Task: estimate the scalar-relativistic MP2 result for the Be–Ca pair (neutral atoms, isolated) (lowest-lying state found, measured from the free-atom dissociation limit) (remark: not checked against measurements).
Answer: energy relative to the separated atoms at R = 0.3 Å 855.1 eV, energy relative to the separated atoms at R = 0.35 Å 595.0 eV, energy relative to the separated atoms at R = 0.4 Å 428.0 eV, energy relative to the separated atoms at R = 0.45 Å 318.4 eV, energy relative to the separated atoms at R = 0.5 Å 244.5 eV and energy relative to the separated atoms at R = 0.6 Å 155.1 eV